Calculated properties

DFT-PBEsol predicts that Si substituting for Cu at the (211) twin boundary in θ-CuAl2 (1.36 solute atoms/nm²) (remark: not checked against measurements; may include another fault beside the boundary) has a segregation energy from the same sort of site in bulk CuAl2 (negative if bound) (most stable site) of -0.18 eV.
PBE0-D3(BJ) predicts that the gas-phase reaction Al(OH) → Al + OH (remark: not checked against measurements) has a bond dissociation enthalpy at 298 K of 526.6 kJ/mol and a reaction entropy at 298 K and 1 bar of 113 J/(mol K).
r²SCAN+rVV10 gives the reaction 1/2 F2(g) → F(surface) on Mo(110) + 4.8 F/nm² (adsorbed on the bare surface) (surface unit cell of 0.84 nm²) (remark: this method missed its lab check) a mean reaction energy (from zero up to this coverage) of -4.36 eV and a mean reaction energy (from 3.6 per nm² up to this coverage) of -4.34 eV.
r²SCAN+rVV10 gives the polar Pca2₁ phase of ZrO2 with 3.12 cat.% Al and 3.12 cat.% Ta (σ = 0, single SQS configuration, Zr30AlTaO64) a volume per cation site of 33.67 Å³ and a mean polar displacement of the anions from their fluorite sites of 0.271 Å.
r²SCAN+rVV10 on rescaled rev-vdW-DF2 geometries gives one Ni atom filling a single W vacancy 3.1 Å beneath the Si-terminated (112) facet of tetragonal-phase WSi2 (remark: the same calculation in rev-vdW-DF2 missed its lab check on pure metals) a substitution energy (Ni taken from ferromagnetic solid Ni, W returned to solid W) of 0.99 eV and a segregation energy (from the like site 5.1 Å deep, negative if this site is favored) of -0.59 eV.
B3LYP-D4/C-PCM gives the second transition state in the aqueous cleavage of the Ti-N bond of Ti(OH)3-NHTi(OH)3 (a cluster model of the oxidised surface of a nitride of Ti) by H2SO4 (3 further explicit waters, etchant at 1 mol/L, its parts already together, a path on which the metal first binds the new group; at this point: Ti-O forms) a Ti-N distance (bond to the leaving group) of 2.101 Å, a magnitude of the imaginary frequency of 140 cm-1, a Ti-O distance (forming bond) of 2.769 Å and an angle between the forming bond and the bond to the leaving group of 83 degrees.
ωB97M-V//ωB97X-D3(BJ) gives gaseous SnCl3(NMe2) (name: trichloro(dimethylamido)tin) (remark: not checked against measurements) a vertical ionization energy of 9.00 eV, an adiabatic ionization energy of 8.28 eV, a vertical electron affinity of 0.52 eV, an adiabatic electron affinity of 1.99 eV and an anion vertical detachment energy of 3.25 eV.
r²SCAN ΔSCF gives an O atom (bonded to 1 Ti at 1.90 Å and 2 Hf at 1.98 to 2.38 Å; 3.0 Å from the defect's centre; 2.3 Å into the amorphous HfO2 from the electrode's outer plane) at interstitial Cl (2.3 Å into the amorphous HfO2 from the electrode's outer plane) in a stack of sandwich of non-crystalline HfO2 between TiN(001) slabs (oxygen content raised by 5.2 atoms per nm²) (remark: atoms' shifts narrowly missed their lab check; one small model of the interface; the stack has a lower, rebuilt form; includes a wider rearrangement of the stack; the oxide's binding energies are probably too high) a core-level O 1s binding energy (from the Fermi level, calibrated to one measured line) of 529.68 eV.
RPBE//rev-vdW-DF2 gives *CH3CN + *O → *CH2CN + *OH on W(110) an activation barrier from the separately adsorbed reactants of 2.01 eV.
ωB97M-V/SMD//B3LYP-D4 gives the second transition state in the aqueous cleavage of the Si-O bond of Si(OSiH3)2(CH3)-OSiH3 (a cluster model of a low-k organosilicate) by water (helped by H2PO4⁻) (3 further explicit waters, etchant at 1 mol/L, associative path; at this point: H transfer) a Si-O Wiberg bond order (bond to the leaving group) of 0.48, an intrinsic atomic orbital charge on the central Si of 1.76 e and an intrinsic atomic orbital charge on the leaving O of -0.99 e.
DFT-r2SCAN gives ordered Al-for-Si substitution (1 per 16 Si sites) in Si in No. 227 (cell formula Si15Al, SG F-43m, charge 0, tensile axis [111], other σ_ij = 0) (remark: not checked against measurements; earlier instabilities weren't tested) an ideal tensile strength (first peak of the true stress) of 20.3 GPa, an engineering tensile strain at the peak stress of 18.8 % and a change in the ideal tensile strength from the pure host's of -4.9 %.
r²SCAN+rVV10 gives the band of the Hf-Cl stretch of Cl bonded to Hf (the lower in wavenumber of 2 such; one mode per cell) at the reacting site after the step O-H* + HfCl4 → O-HfCl3* + HCl on germanium (100)-(2×1) surface with one OH group and one hydrogen atom per dimer and the groups lined up on one side of the row (1.3 nm² supercell) (remark: not checked against measurements; this method's intensities are noisy on Si and Ge, and weak ones by twofold or more; the product may have lower forms) an infrared intensity (per cell, field normal to the surface) of 0.9 km/mol.
transition-state theory on optB88-vdW//r²SCAN+rVV10 gives the reaction Ru(tmm)(CO)3 → Ru(tmm)(CO)2* + CO (Ru(tmm)(CO)3 = tricarbonyl(trimethylenemethane)ruthenium) at a full inhibitor layer of 3-hexyne (bound by hexyne + H* → C6H11*; 2.5 per nm²) on a-HfO2 with a surface OH coverage of 6.7 per nm² (A = 1.19 nm², P = 10 Pa) (remark: not checked against measurements; a higher saddle may lie on the way; from a constrained structure, not a true saddle; one patch of a glass that a learned potential made; the separated products may be too high; with estimated vibrations) a log10 of the net rate per site in s⁻¹, ignoring competing reactions (150 °C) of -32.8, a log10 of the net rate per site in s⁻¹, ignoring competing reactions (250 °C) of -26.7 and a log10 of the net rate per site in s⁻¹, ignoring competing reactions (350 °C) of -22.4.
DFT-HSE06 predicts that P on O's site in α-quartz SiO2 in P3221 (net spin 1 μB at charge +2 and 2 μB at charge +1, in a metastable form at charge +2) (remark: it has rearranged away from the named sites; the spin is unsure; a lower electronic state was found; one vibration describes it poorly; such barriers missed their lab check, and real ones can be far lower) has a Marcus capture barrier (electron capture at charge +2) of 1.29 eV, a classical capture barrier from the configuration-coordinate curves (hole capture at charge +1) of 0.15 eV and a Marcus capture barrier (hole capture at charge +1) of 0.09 eV.
r²SCAN-D4//ωB97X-D3(BJ) predicts that ZrCl4(C2H4) → ZrCl4 + C2H4 (gas phase) (remark: not checked against measurements) has a bond dissociation energy at 0 K of 0.19 eV.
DFT-r2SCAN gives Hf on Al's site in NiAl in Pm-3m (rich limits set by the pure elements or spontaneous vacancies, ignoring other compounds) (remark: not checked against measurements) a solution energy (Ni-rich, Hf from bulk Hf) of -0.43 eV and a solution energy (Al-rich, Hf from bulk Hf) of 0.63 eV.
rev-vdW-DF2//PBE0-D3(BJ) predicts that the gas-phase reaction Ru(CH2CHCH2)2(cod) → RuH(CH2CHCH2)(cod) + CH2CCH2 (cod: 1,5-cyclooctadiene) (remark: not checked against measurements) has a reaction enthalpy at 298 K of 218.5 kJ/mol.
optB88-vdW//rev-vdW-DF2 predicts that RuF* on N-precovered Ru(0001), 5.9 N nm⁻² (1.02 nm² surface supercell) (remark: the same calculation in rev-vdW-DF2 missed its lab check on clean surfaces) has a formation energy (against Ru(s), HF(g) and H2(g)) of 0.70 eV and a change in adsorption energy from the clean surface (positive if weaker) of 0.58 eV.
DD-RSH-CAM gives substitutional Er on the Zn site in zincite (ZnO) a distance from the Er atom to its nearest neighbour, O (charge +1) of 2.11 Å and a displacement of the Er atom from the lattice site (charge +1) of 0.06 Å.
PBEsol + Boltzmann transport predicts that D022 NbPd3 in I4/mmm (remark: the same calculation in r2SCAN missed its lab check) has an electron mean free path at 295 K, as ρλ over the phonon-limited resistivity (along a) of 10.8 nm, an electron mean free path at 295 K, as ρλ over the phonon-limited resistivity (along c) of 10.2 nm, a current-weighted electron mean free path at 295 K (along a) of 12.4 nm and a current-weighted electron mean free path at 295 K (along c) of 12.3 nm.
ωB97M-V//ωB97X-D3(BJ) gives gaseous SnMe2(O2CH) (name: (formato)dimethyltin) (remark: not checked against measurements) an adiabatic ionization energy of 6.13 eV.
rev-vdW-DF2 gives C-covered Al3Ti(110) surface with Al termination (atomic C adlayer) (1.4 nm² surface supercell) (remark: the surface itself rearranges) a work function (10.7 per nm²) of 4.18 eV, a work function (12.1 per nm²) of 4.27 eV, a work function (12.9 per nm²) of 4.04 eV and a mean Bader charge per adsorbate (12.9 per nm²) of -2.65 e.
ωB97M-V//ωB97X-D3(BJ) predicts that gaseous BMe(NEt2) (name: (diethylamido)(methyl)boron) (remark: not checked against measurements; more diffuse functions might bind the anion more; the ion is at best metastable) has an adiabatic electron affinity of -0.05 eV and an anion vertical detachment energy of 0.17 eV.
r²SCAN+rVV10 predicts that the reaction Si-CH3 + H2 → Si-H + CH4 of one molecule with one Si-CH3 bond in organosilicate glass (SiCOH) with two methyl groups to three Si (modelled as Si27C18O45H54) (at one 1.83 Å bond picked as typical, with the attacked Si bonded to 3 O and 1 C, and the leaving C to 3 H and 1 Si at angles of 109°, 110° and 113° to the bond, in the product) (remark: the glass is a bond-switching model) has a distance from the attacked Si to the molecule's attacking H of 1.46 Å.